First-principles data

## CuF3 in Im-3, No. 204, Pt dopant on a Cu site, 1 in 8
LDA results
DOS within ~0.4 eV of E_F: 0.560 states/eV per atom

## rock salt ZrN in Fm-3m, No. 225, Ru dopant on a Zr site, 12.5% Ru
rev-vdW-DF2 results
DOS within ~0.4 eV of E_F: 0.363 states/eV per atom

## ZrIrSn in P-62c, No. 190, Pt dopant on an Ir site (10-fold site), 1 in 12
PBEsol results
DOS within ~0.4 eV of E_F: 0.365 states/eV per atom

## TaNiSi in P-62m, No. 189, neutral Ta monovacancy, 27-atom cell
HSE06 results
DOS within ~0.4 eV of E_F: 0.365 states/eV per atom